Ca₃ZnS₄ (space group P4̄3m, cubic), temperature: 300, mass of: Ca, mass: 24.3 | Boltzmann equation in r2SCAN, with Ca's mass set to 24.3 | relative coherence contribution to the lattice thermal conductivity at 300 K (BTE, r2SCAN, one element's mass changed): 4.50 % | Γ_4ph/Γ_total of heat-carrying phonons at 300 K (r2SCAN, BTE, mass of one element changed): 8.9 % | mean free path Λ50 at which the normalized cumulative κ_lat reaches 0.5 (r²SCAN BTE, one element's mass modified, T = 300 K): 19.6 nm | a-axis lattice thermal conductivity κ_lat at 300 K with mass substitution on one element (r2SCAN, phonon BTE): 5.67 W/(m K) | b-direction κph at 300 K from the Peierls–Boltzmann equation at the r²SCAN level, with one element assigned a different atomic mass: 5.67 W/(m K) | κph ∥ c (300 K, phonon BTE, DFT-r2SCAN, modified mass for one element): 5.67 W/(m K)
Ca₂Ti₃O₈ (space group C2/m, monoclinic), temperature: 300, mass of: Ti, mass: 118.7 | Boltzmann equation in r2SCAN, with Ti's mass set to 118.7 | relative coherence contribution to the lattice thermal conductivity at 300 K (BTE, r2SCAN, one element's mass changed): 22.64 % | Γ_4ph/Γ_total of heat-carrying phonons at 300 K (r2SCAN, BTE, mass of one element changed): 24.4 % | mean free path Λ50 at which the normalized cumulative κ_lat reaches 0.5 (r²SCAN BTE, one element's mass modified, T = 300 K): 12.6 nm | a-axis lattice thermal conductivity κ_lat at 300 K with mass substitution on one element (r2SCAN, phonon BTE): 2.43 W/(m K) | b-direction κph at 300 K from the Peierls–Boltzmann equation at the r²SCAN level, with one element assigned a different atomic mass: 2.63 W/(m K) | κph ∥ c (300 K, phonon BTE, DFT-r2SCAN, modified mass for one element): 3.21 W/(m K)
ordered ZnSe₀.₅S₀.₅ (space group P3m1, trigonal), temperature: 300, mass of: Zn, mass: 112.4 | Boltzmann equation in r2SCAN+rVV10, with Zn's mass set to 112.4 | relative coherence contribution to the lattice thermal conductivity at 300 K (BTE, r2SCAN, one element's mass changed): 0.21 % | Γ_4ph/Γ_total of heat-carrying phonons at 300 K (r2SCAN, BTE, mass of one element changed): 24.6 % | mean free path Λ50 at which the normalized cumulative κ_lat reaches 0.5 (r²SCAN BTE, one element's mass modified, T = 300 K): 644.1 nm | a-axis lattice thermal conductivity κ_lat at 300 K with mass substitution on one element (r2SCAN, phonon BTE): 24.59 W/(m K) | b-direction κph at 300 K from the Peierls–Boltzmann equation at the r²SCAN level, with one element assigned a different atomic mass: 24.59 W/(m K) | κph ∥ c (300 K, phonon BTE, DFT-r2SCAN, modified mass for one element): 27.24 W/(m K)
AgZn₂AlTe₄ (space group I4̄2m, tetragonal), temperature: 300, mass of: Te, mass: 79.0 | Boltzmann equation in r2SCAN+rVV10, with Te's mass set to 79 | relative coherence contribution to the lattice thermal conductivity at 300 K (BTE, r2SCAN, one element's mass changed): 2.17 % | Γ_4ph/Γ_total of heat-carrying phonons at 300 K (r2SCAN, BTE, mass of one element changed): 18.2 % | mean free path Λ50 at which the normalized cumulative κ_lat reaches 0.5 (r²SCAN BTE, one element's mass modified, T = 300 K): 142.8 nm | a-axis lattice thermal conductivity κ_lat at 300 K with mass substitution on one element (r2SCAN, phonon BTE): 4.15 W/(m K) | b-direction κph at 300 K from the Peierls–Boltzmann equation at the r²SCAN level, with one element assigned a different atomic mass: 4.15 W/(m K) | κph ∥ c (300 K, phonon BTE, DFT-r2SCAN, modified mass for one element): 3.68 W/(m K)
Th₃PN₃ (space group R3m, rhombohedral), temperature: 300, mass of: Th, mass: 91.0 | Boltzmann equation in r2SCAN, with Th's mass set to 91 | relative coherence contribution to the lattice thermal conductivity at 300 K (BTE, r2SCAN, one element's mass changed): 1.86 % | Γ_4ph/Γ_total of heat-carrying phonons at 300 K (r2SCAN, BTE, mass of one element changed): 4.5 % | mean free path Λ50 at which the normalized cumulative κ_lat reaches 0.5 (r²SCAN BTE, one element's mass modified, T = 300 K): 49.9 nm | a-axis lattice thermal conductivity κ_lat at 300 K with mass substitution on one element (r2SCAN, phonon BTE): 10.69 W/(m K) | b-direction κph at 300 K from the Peierls–Boltzmann equation at the r²SCAN level, with one element assigned a different atomic mass: 10.69 W/(m K) | κph ∥ c (300 K, phonon BTE, DFT-r2SCAN, modified mass for one element): 6.61 W/(m K)
Mg₃TeSe₂ (space group Cc, monoclinic), temperature: 300, mass of: Mg, mass: 95.2 | Boltzmann equation in r2SCAN+rVV10, with Mg's mass set to 95.2 | relative coherence contribution to the lattice thermal conductivity at 300 K (BTE, r2SCAN, one element's mass changed): 2.54 % | Γ_4ph/Γ_total of heat-carrying phonons at 300 K (r2SCAN, BTE, mass of one element changed): 12.9 % | mean free path Λ50 at which the normalized cumulative κ_lat reaches 0.5 (r²SCAN BTE, one element's mass modified, T = 300 K): 85.7 nm | a-axis lattice thermal conductivity κ_lat at 300 K with mass substitution on one element (r2SCAN, phonon BTE): 7.00 W/(m K) | b-direction κph at 300 K from the Peierls–Boltzmann equation at the r²SCAN level, with one element assigned a different atomic mass: 6.24 W/(m K) | κph ∥ c (300 K, phonon BTE, DFT-r2SCAN, modified mass for one element): 7.14 W/(m K)
BeCdGe₂P₄ (space group I4̄, tetragonal), temperature: 300, mass of: Cd, mass: 72.6 | Boltzmann equation in r2SCAN+rVV10, with Cd's mass set to 72.6 | relative coherence contribution to the lattice thermal conductivity at 300 K (BTE, r2SCAN, one element's mass changed): 0.23 % | Γ_4ph/Γ_total of heat-carrying phonons at 300 K (r2SCAN, BTE, mass of one element changed): 7.2 % | mean free path Λ50 at which the normalized cumulative κ_lat reaches 0.5 (r²SCAN BTE, one element's mass modified, T = 300 K): 428.0 nm | a-axis lattice thermal conductivity κ_lat at 300 K with mass substitution on one element (r2SCAN, phonon BTE): 28.70 W/(m K) | b-direction κph at 300 K from the Peierls–Boltzmann equation at the r²SCAN level, with one element assigned a different atomic mass: 28.70 W/(m K) | κph ∥ c (300 K, phonon BTE, DFT-r2SCAN, modified mass for one element): 25.53 W/(m K)
ordered Hg₀.₅Zn₀.₅S (space group P4̄m2, tetragonal), temperature: 300, mass of: Hg, mass: 65.4 | Boltzmann equation in r2SCAN+rVV10, with Hg's mass set to 65.4 | relative coherence contribution to the lattice thermal conductivity at 300 K (BTE, r2SCAN, one element's mass changed): 4.89 % | Γ_4ph/Γ_total of heat-carrying phonons at 300 K (r2SCAN, BTE, mass of one element changed): 40.5 % | mean free path Λ50 at which the normalized cumulative κ_lat reaches 0.5 (r²SCAN BTE, one element's mass modified, T = 300 K): 10.9 nm | a-axis lattice thermal conductivity κ_lat at 300 K with mass substitution on one element (r2SCAN, phonon BTE): 3.06 W/(m K) | b-direction κph at 300 K from the Peierls–Boltzmann equation at the r²SCAN level, with one element assigned a different atomic mass: 3.06 W/(m K) | κph ∥ c (300 K, phonon BTE, DFT-r2SCAN, modified mass for one element): 2.14 W/(m K)